Calculated properties

hexagonal Sc10In3Te3 [P-62m, hexagonal], neutral scandium antisite on the indium site (ScIn), 32-atom host supercell, chemical potentials taken from the elemental phases
functional: DFT (r2SCAN)
defect formation enthalpy ΔHf: 2.38 eV

tetragonal LiAgAl2Se4 [I-42m, tetragonal], cadmium-for-silver substitution (CdAg), 1 out of 5
functional: DFT (r2SCAN)
cell parameter a: 5.602 Å
lattice constant c: 12.28 Å
average distance from the dopant site to its 4 nearest neighbors: 2.663 Å
ΔV/V (per-atom volumes): 1.613 %

(001)-oriented orthorhombic Ti3MoC3 surface [Cmcm, orthorhombic], 8.6 Å thick film
functional: BEEF-vdW
remark: doubtful: it includes the strain energy of another functional's geometry
E_surf: 1.74 J/m^2

(10-10)-oriented rhombohedral LiInSe2 surface [R-3m, rhombohedral], 5.6 Å thick film
functional: DFT-PBEsol
E_vac − E_VBM: 4.69 eV